In3AuPd4 (P4/mmm, tetragonal), (100) slab by r2SCAN+rVV10 -> surface energy 1.3 J m⁻²
SrSb3 (C2/m, monoclinic), (22-1) slab by r2SCAN (remark: perhaps lowered by a distortion) -> surface energy 0.4 J m⁻²
Sc3BiTe2 (Immm, orthorhombic), (103) slab by r2SCAN+rVV10 -> surface energy 0.5 J m⁻²
Pr2PbSe4 (I-42d, tetragonal), (100) slab by r2SCAN+rVV10 -> surface energy 0.6 J m⁻²
HfLaSbO6 (P312, trigonal), (0001) slab by r2SCAN -> surface energy 1.1 J m⁻²
monoclinic LaTaO4 (P21/c), (100) surface by r2SCAN -> surface energy 0.8 J m⁻²
InAgGeSe4 (I-4, tetragonal), (100) slab by r2SCAN -> surface energy 0.6 J m⁻²
BeCd4Se5 (I-4, tetragonal), (132) slab by r2SCAN+rVV10 -> surface energy 0.5 J m⁻²
NiCu2O3 (Pmmn, orthorhombic), (100) slab by r2SCAN+U -> surface energy 1.2 J m⁻²
stannite-type ZnCu2SiTe4, (103) slab by r2SCAN+rVV10 -> surface energy 0.6 J m⁻²
BeMn2B2 (Cmmm, orthorhombic), (010) slab by r2SCAN -> surface energy 2.3 J m⁻²
Y3Sr2Te6 (C2/m, monoclinic), (131) slab by r2SCAN+rVV10 -> surface energy 0.5 J m⁻²
Li2ZrWO6 (R3), (01-12) surface by PBEsol -> surface energy 0.9 J m⁻²
Rb2DyP5O15 (Cc), (010) surface by r2SCAN -> surface energy 0.7 J m⁻²
alpha-Zr, (11-20) slab by r2SCAN -> surface energy 1.8 J m⁻²; vs experiment: Zr (α (hcp), P63/mmc): mean surface energy = 1.9 J/m²
Sm4RhIn (F-43m), (311) surface by r2SCAN -> surface energy 1.1 J m⁻²
CaMg2UN4 (I4/mmm), (100) surface by r2SCAN -> surface energy 0.8 J m⁻²
Mg3Hg2Se5 (Imm2), (031) surface by r2SCAN -> surface energy 0.4 J m⁻²
Ga2Pr2Ge (Cmcm, orthorhombic), (010) slab by r2SCAN -> surface energy 0.7 J m⁻²
GaScZn3O6 (R3m, rhombohedral), (11-23) slab by r2SCAN -> surface energy 1.4 J m⁻²
Ti2AlO5 (C2/m, monoclinic), (101) slab by r2SCAN -> surface energy 0.8 J m⁻²
Sr2Ta2O7 (C2/m), (110) surface by r2SCAN -> surface energy 0.6 J m⁻²
Sn4Au4Ba3 (Immm, orthorhombic), (114) slab by r2SCAN -> surface energy 0.6 J m⁻²
RuTiO4 (Cmmm, orthorhombic), (010) slab by r2SCAN -> surface energy 0.9 J m⁻²